DFT results

When Na2LaIO6 [R-3, rhombohedral] is calculated with r2SCAN+rVV10, the rigidity modulus is 53 GPa and the elastic modulus (E) is 134 GPa.

We ran r2SCAN+rVV10 on Ag2HgSnTe4 [I-4] and found that its rigidity modulus is 13 GPa and its elastic modulus (E) is 35 GPa.

When B20 NiSi [P213, cubic] is calculated with DFT (PBE), the rigidity modulus is 42.7 GPa and the elastic modulus (E) is 119 GPa. As measured, NiSi (Pnma) has a Young's modulus of 132 GPa (average in polycrystalline thin film).

When A-site-ordered BaLaMn2O6 is calculated with r2SCAN meta-GGA, the rigidity modulus is 107 GPa and the elastic modulus (E) is 268 GPa.

When ordered Cs0.5Na1.5ThF6 [P3, trigonal] is calculated with r2SCAN meta-GGA, the rigidity modulus is 13.2 GPa and the elastic modulus (E) is 34 GPa.

When VMoCr2Ge [R3m, rhombohedral] (without spin polarization) is calculated with r2SCAN meta-GGA, the rigidity modulus is 115 GPa and the elastic modulus (E) is 297 GPa.

We ran DFT (PBE) on TbCrO3 [Pnma, orthorhombic] and found that its rigidity modulus is 93 GPa and its elastic modulus (E) is 240 GPa.

When EuZnPF [P4/nmm, tetragonal] is calculated with r2SCAN meta-GGA, the rigidity modulus is 39.1 GPa and the elastic modulus (E) is 98 GPa.

We ran r2SCAN meta-GGA on ScIr2Si2 [I4/mmm] and found that its rigidity modulus is 102 GPa and its elastic modulus (E) is 261 GPa.

When Tl2V2Cl5F [P4/mmm] is calculated with r2SCAN+U, the rigidity modulus is 23 GPa and the elastic modulus (E) is 60 GPa.

We ran r2SCAN+rVV10 on RbTaN2Br6 [I-4m2, tetragonal] and found that its rigidity modulus is 5 GPa and its elastic modulus (E) is 13 GPa.

When K2CoO3 [Cmcm, orthorhombic] is calculated with r2SCAN+U, the rigidity modulus is 25 GPa and the elastic modulus (E) is 66 GPa.

We ran r2SCAN meta-GGA on La2Zr3SnSi3 [P21, monoclinic] and found that its rigidity modulus is 58 GPa and its elastic modulus (E) is 144 GPa.

We ran DFT (PBE) on TmPt4In [F-43m, cubic] and found that its rigidity modulus is 58 GPa and its elastic modulus (E) is 156 GPa.

We ran DFT (PBE) on TbVB4 [Cmmm, orthorhombic] and found that its rigidity modulus is 191.3 GPa and its elastic modulus (E) is 440 GPa.

We ran r2SCAN meta-GGA on K2Ga3 [I4/mmm] and found that its rigidity modulus is 20 GPa and its elastic modulus (E) is 49 GPa.

When YNi2Ge [P63/mmc, hexagonal] is calculated with r2SCAN meta-GGA, the rigidity modulus is 51 GPa and the elastic modulus (E) is 132 GPa.

We ran r2SCAN+rVV10 on MgAu6Sb [P4/mmm] and found that its rigidity modulus is 16.7 GPa and its elastic modulus (E) is 48 GPa.

When TlSe-type In0.5Ga0.5Se is calculated with r2SCAN+rVV10, the rigidity modulus is 19 GPa and the elastic modulus (E) is 48 GPa.

When Y2Au5In [P4/mmm, tetragonal] is calculated with r2SCAN meta-GGA, the rigidity modulus is 18 GPa and the elastic modulus (E) is 51 GPa.

When LuNpN2 [P4/nmm] is calculated with r2SCAN meta-GGA, the rigidity modulus is 105 GPa and the elastic modulus (E) is 263 GPa.

When AgNiCl3 [R-3, rhombohedral] is calculated with r2SCAN meta-GGA, the rigidity modulus is 10 GPa and the elastic modulus (E) is 27 GPa.

When CsK2Bi [Fm-3m, cubic] is calculated with r2SCAN+rVV10, the rigidity modulus is 10 GPa and the elastic modulus (E) is 24 GPa.

When GdRuOs [Imma, orthorhombic] is calculated with r2SCAN meta-GGA, the rigidity modulus is 30 GPa and the elastic modulus (E) is 85 GPa.